Simulation summary

MoNb5N6 in P-6m2 by PBEsol → ΔE$_f$ -1.14 eV atom⁻¹
WRh in Pmma by SCAN+rVV10 (remark: doubtful: it includes the strain energy of another functional's geometry) → ΔE$_f$ -0.16 eV atom⁻¹